Simulation summary

breyite (calcium metasilicate) by DFT-r2SCAN -> elastic constant (C24) -2.2 GPa, elastic constant (C25) 2.7 GPa, elastic constant (C26) -12.7 GPa, elastic constant (C34) -14.2 GPa, elastic constant (C35) 15.9 GPa, elastic constant (C36) -4.9 GPa
Ge1 N2 S1 Ti4 [P-6m2] by DFT-r2SCAN -> elastic constant (C11) 304 GPa, elastic constant (C12) 107 GPa, elastic constant (C13) 126 GPa, elastic constant (C33) 330 GPa, elastic constant (C44) 139 GPa
Ge1 Rb2 S3 [C2/m] by r²SCAN+rVV10 -> elastic constant (C44) 3.7 GPa, elastic constant (C55) 12.3 GPa, elastic constant (C66) 3.1 GPa, elastic constant (C15) 6.1 GPa, elastic constant (C25) -0.2 GPa, elastic constant (C35) -1.1 GPa
C19H25NO8 [P1] by r²SCAN+rVV10 -> elastic constant (C11) 21.3 GPa, elastic constant (C12) 7.9 GPa, elastic constant (C13) 7.9 GPa, elastic constant (C22) 25.2 GPa, elastic constant (C23) 9.3 GPa, elastic constant (C33) 20.3 GPa